Simulation summary

Formula & System & Functional & Remark & Quadrupole coupling C_Q of ¹⁷O [MHz] \\
\hline
underdense amorphous InGaZnO4 of density 5.24 g/cm³ & O atom (bonded to 3 In; 3.80 Å from the defect) at an O vacancy holding one H (charge +1; as H on metal; the missing O was bonded to 2 In and 1 Zn; nearest metals In at 2.0 Å, In at 2.1 Å, Zn at 2.2 Å, Zn at 3.1 Å and Ga at 3.2 Å) & LAK on r2SCAN geometries & such values missed their lab check; a learned potential made the glass & 1.73 \\